MACE-MPA-0 (machine-learned potential) predicts that PbHgSe2 in P4/mmm has an enthalpy of formation of -0.1 eV per atom.
LDA gives Fe3Ni2 in P4/mmm (remark: doubtful: it includes the strain energy of another functional's geometry) an enthalpy of formation of 0.0 eV per atom.
r2SCAN gives ScRhNiSn in F-43m an enthalpy of formation of -0.7 eV per atom.
HSE06 gives CrPtGa in P3m1 an enthalpy of formation of -0.5 eV per atom.
optB88-vdW predicts that AuLi2 in Immm (remark: doubtful: it relaxed to a cell whose proportions differ from the given one's by over 8%) has an enthalpy of formation of -0.5 eV per atom.
PBEsol gives Ag2Co8Ni in C2/m an enthalpy of formation of 0.2 eV per atom.
LDA gives Mn6S4SeTe in Cm (remark: not the ground state; doubtful: it includes the strain energy of another functional's geometry) an enthalpy of formation of 0.0 eV per atom.
r2SCAN predicts that Co4NiPd3 in R-3m has an enthalpy of formation of 0.1 eV per atom.